Simulation summary

Q: What does rev-vdW-DF2 give for the elementary step Zn(C2H5)2* → Zn(C2H5)* + C2H5* on Rh(111) at an F precoverage of 9.9 nm⁻² (1.01 nm² cell) (remark: this method missed its lab check on clean surfaces' barriers; only an estimate, as no saddle converged; a reactant or product has no intact minimum)?
A: The TS energy vs. gas-phase reactant is -2.83 eV.

Task: estimate the RPBE//rev-vdW-DF2 result for the reaction Ir(acac)3* → Ir(acac)2* + acac* on Ir(100) (acac: acetylacetonate) (remark: DFT didn't follow the whole path).
Answer: TS energy vs. gas-phase reactant 2.27 eV